{"compound": "Sr2BiFeO6", "space_group": "P21/c", "method": "r²SCAN+U", "electron density of states mass [m_e]": 0.65, "effective density of conduction states at 300 K [per cm³]": 1.3e+19, "distance to the next conduction band of its spin [eV]": 0.81, "hole mass [m_e]": 0.83, "hole density of states mass [m_e]": 2.0, "effective density of valence states at 300 K [per cm³]": 7.3e+19}
{"compound": "BaMnO2I", "space_group": "Cmcm, no. 63", "method": "r²SCAN+U+rVV10", "electron density of states mass [m_e]": 6.4, "effective density of conduction states at 300 K [per cm³]": 4.1e+20, "distance to the next conduction band of its spin [eV]": 0.48, "hole mass [m_e]": 1.2, "hole density of states mass [m_e]": 3.6, "effective density of valence states at 300 K [per cm³]": 1.7e+20}
{"compound": "Ag2AlTi2S6", "space_group": "C2/m, no. 12", "method": "r2SCAN meta-GGA", "electron density of states mass [m_e]": 2.6, "effective density of conduction states at 300 K [per cm³]": 1e+20, "distance to the next conduction band of its spin [eV]": 0.19, "hole mass [m_e]": 3.1, "hole density of states mass [m_e]": 8.1, "effective density of valence states at 300 K [per cm³]": 5.8e+20}
{"compound": "Na2PrDyO4", "space_group": "I-4m2, no. 119", "method": "r2SCAN meta-GGA", "electron density of states mass [m_e]": 0.41, "effective density of conduction states at 300 K [per cm³]": 6.6e+18, "distance to the next conduction band [eV]": 0.26, "hole mass [m_e]": 1.0, "hole density of states mass [m_e]": 5.1, "effective density of valence states at 300 K [per cm³]": 2.9e+20}
{"compound": "NaPdPS4", "space_group": "I4/mcm, no. 140", "method": "r2SCAN meta-GGA", "electron density of states mass [m_e]": 1.4, "effective density of conduction states at 300 K [per cm³]": 4.1e+19, "distance to the next conduction band [eV]": 0.27, "hole mass [m_e]": 1.6, "hole density of states mass [m_e]": 1.6, "effective density of valence states at 300 K [per cm³]": 5.1e+19}
{"compound": "CsLuS2", "space_group": "P63/mmc, no. 194", "method": "r²SCAN+rVV10", "electron density of states mass [m_e]": 1.1, "effective density of conduction states at 300 K [per cm³]": 2.8e+19, "distance to the next conduction band [eV]": 0.43, "hole mass [m_e]": 1.1, "hole density of states mass [m_e]": 3.5, "effective density of valence states at 300 K [per cm³]": 1.6e+20}
{"compound": "Tl2Ba(SeO3)2", "space_group": "R-3m, no. 166", "method": "r²SCAN+rVV10", "electron density of states mass [m_e]": 1.9, "effective density of conduction states at 300 K [per cm³]": 6.7e+19, "distance to the next conduction band [eV]": 0.44, "hole mass [m_e]": 2.7, "hole density of states mass [m_e]": 6.8, "effective density of valence states at 300 K [per cm³]": 4.4e+20}
{"compound": "C18H20N8NiO2", "space_group": "P-1, no. 2", "method": "r²SCAN+rVV10", "electron density of states mass [m_e]": 4.8, "effective density of conduction states at 300 K [per cm³]": 2.6e+20, "distance to the next conduction band [eV]": 1.08, "hole mass [m_e]": 12, "hole density of states mass [m_e]": 11, "effective density of valence states at 300 K [per cm³]": 8.6e+20}
{"compound": "Ag2SeBr8", "space_group": "P-1", "method": "r²SCAN+rVV10", "electron density of states mass [m_e]": 1.2, "effective density of conduction states at 300 K [per cm³]": 3.3e+19, "distance to the next conduction band [eV]": 0.59, "hole mass [m_e]": 1.7, "hole density of states mass [m_e]": 2.0, "effective density of valence states at 300 K [per cm³]": 7.2e+19}
{"compound": "Sr2InGaO5", "space_group": "Cmc21, no. 36", "method": "r2SCAN meta-GGA", "electron density of states mass [m_e]": 0.33, "effective density of conduction states at 300 K [per cm³]": 4.8e+18, "distance to the next conduction band [eV]": 1.24, "hole mass [m_e]": 2.9, "hole density of states mass [m_e]": 8.0, "effective density of valence states at 300 K [per cm³]": 5.6e+20}
{"compound": "NdOsO4", "space_group": "Pna21, no. 33", "method": "r2SCAN meta-GGA", "electron density of states mass [m_e]": 2.4, "effective density of conduction states at 300 K [per cm³]": 9.6e+19, "distance to the next conduction band of its spin [eV]": 0.00, "distance to the conduction bottom of the other spin [eV]": 0.07, "hole mass [m_e]": 4.8, "hole density of states mass [m_e]": 5.9}
{"compound": "Tl4TeCl2", "space_group": "I-42d, no. 122", "method": "r²SCAN+rVV10", "electron density of states mass [m_e]": 0.83, "effective density of conduction states at 300 K [per cm³]": 1.9e+19, "distance to the next conduction band [eV]": 0.43, "hole mass [m_e]": 0.73, "hole density of states mass [m_e]": 1.9, "effective density of valence states at 300 K [per cm³]": 6.3e+19}
{"compound": "Sm5O4(SeO3)2Cl3", "space_group": "C2/m, no. 12", "method": "r2SCAN meta-GGA", "electron density of states mass [m_e]": 3.5, "effective density of conduction states at 300 K [per cm³]": 1.6e+20, "distance to the next conduction band [eV]": 0.23, "hole mass [m_e]": 2.1, "hole density of states mass [m_e]": 7.8, "effective density of valence states at 300 K [per cm³]": 5.4e+20}
{"compound": "KMgAuTe2", "space_group": "Cmme", "method": "r²SCAN+rVV10", "electron density of states mass [m_e]": 0.71, "effective density of conduction states at 300 K [per cm³]": 1.5e+19, "distance to the next conduction band [eV]": 0.21, "hole mass [m_e]": 1.2, "hole density of states mass [m_e]": 2.1, "effective density of valence states at 300 K [per cm³]": 7.5e+19}
{"compound": "K4P2O7", "space_group": "P63/mmc, no. 194", "method": "r2SCAN meta-GGA", "electron density of states mass [m_e]": 0.63, "effective density of conduction states at 300 K [per cm³]": 1.2e+19, "distance to the next conduction band [eV]": 0.37, "hole mass [m_e]": 3.6, "hole density of states mass [m_e]": 5.3, "effective density of valence states at 300 K [per cm³]": 3.1e+20}
{"compound": "TlBaTeBr", "space_group": "R-3m, no. 166", "method": "r²SCAN+rVV10", "electron density of states mass [m_e]": 2.8, "effective density of conduction states at 300 K [per cm³]": 1.2e+20, "distance to the next conduction band [eV]": 0.71, "hole mass [m_e]": 3.4, "hole density of states mass [m_e]": 6.1, "effective density of valence states at 300 K [per cm³]": 3.8e+20}
{"compound": "C10H9Cl2NO3", "space_group": "P-1", "method": "r²SCAN+rVV10", "electron density of states mass [m_e]": 4.9, "effective density of conduction states at 300 K [per cm³]": 2.8e+20, "distance to the next conduction band [eV]": 0.01, "hole mass [m_e]": 12, "hole density of states mass [m_e]": 13, "effective density of valence states at 300 K [per cm³]": 1.2e+21}
{"compound": "C16H23N3O5", "space_group": "P1, no. 1", "method": "r²SCAN+rVV10", "electron density of states mass [m_e]": 5.9, "effective density of conduction states at 300 K [per cm³]": 3.6e+20, "distance to the next conduction band [eV]": 0.89, "hole mass [m_e]": 11, "hole density of states mass [m_e]": 8.8, "effective density of valence states at 300 K [per cm³]": 6.5e+20}
{"compound": "Cs2Li2PuO4", "space_group": "C2/m, no. 12", "method": "r2SCAN meta-GGA", "electron density of states mass [m_e]": 15, "effective density of conduction states at 300 K [per cm³]": 1.4e+21, "distance to the next conduction band of its spin [eV]": 0.00, "hole mass [m_e]": 42, "hole density of states mass [m_e]": 20, "effective density of valence states at 300 K [per cm³]": 2.3e+21}
{"compound": "Ba6Ti5OS15", "space_group": "C2221, no. 20", "method": "r2SCAN meta-GGA", "electron density of states mass [m_e]": 1.4, "effective density of conduction states at 300 K [per cm³]": 4.3e+19, "distance to the next conduction band [eV]": 0.00, "hole mass [m_e]": 1.6, "hole density of states mass [m_e]": 2.6, "effective density of valence states at 300 K [per cm³]": 1e+20}
{"compound": "UI2F", "space_group": "R3m, no. 160", "method": "r²SCAN+rVV10", "electron density of states mass [m_e]": 0.61, "effective density of conduction states at 300 K [per cm³]": 1.2e+19, "distance to the next conduction band of its spin [eV]": 0.64, "distance to the conduction bottom of the other spin [eV]": 0.65, "hole mass [m_e]": 6.9, "hole density of states mass [m_e]": 7.6}
{"compound": "P2O3F4", "space_group": "Pcca", "method": "r²SCAN+rVV10", "electron density of states mass [m_e]": 0.62, "effective density of conduction states at 300 K [per cm³]": 1.2e+19, "distance to the next conduction band [eV]": 0.78, "hole mass [m_e]": 5.6, "hole density of states mass [m_e]": 7.8, "effective density of valence states at 300 K [per cm³]": 5.5e+20}
{"compound": "MgMn2Ge4O12", "space_group": "C2", "method": "r²SCAN+U", "electron density of states mass [m_e]": 1.6, "effective density of conduction states at 300 K [per cm³]": 5e+19, "distance to the next conduction band of its spin [eV]": 0.38, "distance to the conduction bottom of the other spin [eV]": 1.90, "hole mass [m_e]": 6.1, "hole density of states mass [m_e]": 6.2}
{"compound": "CaGeSiO5", "space_group": "C2/c, no. 15", "method": "r2SCAN meta-GGA", "electron density of states mass [m_e]": 0.48, "effective density of conduction states at 300 K [per cm³]": 8.3e+18, "distance to the next conduction band [eV]": 2.38, "hole mass [m_e]": 3.1, "hole density of states mass [m_e]": 8.0, "effective density of valence states at 300 K [per cm³]": 5.7e+20}
{"compound": "Ba2YCrO6", "space_group": "Fm-3m, no. 225", "method": "r²SCAN+U", "electron density of states mass [m_e]": 4.1, "effective density of conduction states at 300 K [per cm³]": 2.1e+20, "distance to the next conduction band of its spin [eV]": 0.00, "distance to the conduction bottom of the other spin [eV]": 0.92, "hole mass [m_e]": 5.1, "hole density of states mass [m_e]": 9.2}
{"compound": "Ca2U2O7", "space_group": "P-1, no. 2", "method": "r²SCAN+U", "electron density of states mass [m_e]": 3.2, "effective density of conduction states at 300 K [per cm³]": 1.4e+20, "distance to the next conduction band of its spin [eV]": 0.09, "distance to the conduction bottom of the other spin [eV]": 0.52, "hole density of states mass [m_e]": 17, "effective density of valence states at 300 K [per cm³]": 1.8e+21}
{"compound": "Rb2Ba3Cu2Sb2S10", "space_group": "C2/m", "method": "r²SCAN+rVV10", "electron density of states mass [m_e]": 2.8, "effective density of conduction states at 300 K [per cm³]": 1.2e+20, "distance to the next conduction band [eV]": 0.07, "hole mass [m_e]": 3.1, "hole density of states mass [m_e]": 5.2, "effective density of valence states at 300 K [per cm³]": 3e+20}
{"compound": "KScGeTe3", "space_group": "P21/m, no. 11", "method": "r²SCAN+rVV10", "electron density of states mass [m_e]": 1.2, "effective density of conduction states at 300 K [per cm³]": 3.3e+19, "distance to the next conduction band [eV]": 0.18, "hole mass [m_e]": 1.1, "hole density of states mass [m_e]": 2.2, "effective density of valence states at 300 K [per cm³]": 8.2e+19}
{"compound": "C21H14N4", "space_group": "P-1", "method": "r²SCAN+rVV10", "electron density of states mass [m_e]": 5.2, "effective density of conduction states at 300 K [per cm³]": 3e+20, "distance to the next conduction band [eV]": 0.01, "hole mass [m_e]": 8.2, "hole density of states mass [m_e]": 5.8, "effective density of valence states at 300 K [per cm³]": 3.5e+20}
{"compound": "AcReO4F2", "space_group": "P1, no. 1", "method": "r2SCAN meta-GGA", "electron density of states mass [m_e]": 8.6, "effective density of conduction states at 300 K [per cm³]": 6.3e+20, "distance to the next conduction band [eV]": 0.02, "hole mass [m_e]": 7.0, "hole density of states mass [m_e]": 12, "effective density of valence states at 300 K [per cm³]": 1.1e+21}
{"compound": "Rb2KVH6", "space_group": "Fm-3m", "method": "r2SCAN meta-GGA", "electron density of states mass [m_e]": 12, "effective density of conduction states at 300 K [per cm³]": 1e+21, "distance to the next conduction band of its spin [eV]": 1.72, "distance to the conduction bottom of the other spin [eV]": 0.84, "hole density of states mass [m_e]": 33, "effective density of valence states at 300 K [per cm³]": 4.8e+21}
{"compound": "Rb3PtH5", "space_group": "P4/mbm, no. 127", "method": "r2SCAN meta-GGA", "electron density of states mass [m_e]": 2.9, "effective density of conduction states at 300 K [per cm³]": 1.2e+20, "distance to the next conduction band [eV]": 0.00, "hole mass [m_e]": 1.2, "hole density of states mass [m_e]": 1.1, "effective density of valence states at 300 K [per cm³]": 3e+19}